First-principles data

Calculations on an O atom (bonded to 1 In, 1 Ga and 1 Zn at 1.82 to 2.10 Å) (the higher in coupling of 2 such) in InGaZnO4 (amorphous, low density, 4.75 g/cm³) (quenched, defect-free, sample ID 8) with DFT-r2SCAN (remark: such values missed their lab check; a learned potential made the glass) yield a quadrupole coupling C_Q of ¹⁷O of 5.86 MHz and a field-gradient asymmetry η of 0.51.
Calculations on an O atom (bonded to 2 In, 1 Ga and 1 Zn; 2.99 Å from the defect) at an O vacancy holding one H (charge +1; as H on metal; the missing O was bonded to 3 In and 1 Ga; nearest metals Ga at 1.8 Å, In at 2.4 Å, In at 2.5 Å, In at 2.5 Å and Ga at 3.6 Å) in amorphous indium gallium zinc oxide with an atomic ratio of In:Ga:Zn = 2:1:2 with LAK on r²SCAN geometries (remark: such values missed their lab check; a learned potential made the glass) yield a quadrupole coupling C_Q of ¹⁷O of -3.35 MHz.
With HSE06 on r²SCAN geometries, we obtain for an O atom (neighbours Ga at 1.86 Å (which has 5 O), In at 2.24 Å (5 O), In at 2.26 Å (5 O), In at 2.36 Å (6 O); 2.53 Å from the defect) at an O vacancy holding one H (charge +1; as H on metal; the missing O was bonded to 1 In and 2 Ga; nearest metals Ga at 1.9 Å, In at 2.0 Å, Ga at 2.9 Å, In at 3.1 Å and Zn at 3.3 Å) in amorphous indium gallium zinc oxide with an atomic ratio of In:Ga:Zn = 1:2:1 (remark: such values missed their lab check; a learned potential made the glass; includes a lasting rearrangement of the glass) a quadrupole coupling C_Q of ¹⁷O of 1.97 MHz and a field-gradient asymmetry η of 0.60.